Computed values

Ni4Bi2Sb2AsP3 [No. 1]
functional: r2SCAN meta-GGA
P–neighbour distance averaged over the 3 closest atoms: 2.333 Å

Hg6AsP3Cl4 [P1]
functional: HSE06+D3
P–neighbour distance averaged over the 3 closest atoms: 2.367 Å